DFT results

DFT-PBEsol predicts that AuFeI4 (I-4) (remark: not the ground state) has a near-Fermi-level density of states (DOS, window half-width ≈ 0.2 eV) of 0.371 states/eV per atom, a spin polarization near the Fermi level of -17.36 % and a largest on-site spin moment of 3.465 μB.
r²SCAN+rVV10 gives RuBr3 (C2/m) a lowest zone-centre optic mode frequency (negative when imaginary) of 66.12 cm-1.
DFT-r2SCAN predicts that Ba₂SnGeO₆ (P2₁) has a harmonic average of the effective mass of holes over crystal directions of 3.584 m_0, a largest normal-mode wavenumber at the simulation cell's Brillouin-zone center of 794.7 cm-1 and a ΔE_mix vs. P212121 BaGeO₃ and P212121 BaSnO₃ of 18.52 meV/atom.
PET-OMat-S (machine-learned potential) gives LaAuSn (P6₃mc) ((0001) biaxial strain, ε = -2%) a strain energy Es of 9.023 meV/atom and a mean biaxial stress (tension positive) of -2.768 GPa.